Simulation summary

Formula, Space group, Case, Method, Calculated bandgap [eV]
Zn2Na2O3, P4_32_12, "biaxially strained by +2% in the (100) plane, cell otherwise fixed", HSE06@PBE, 2.88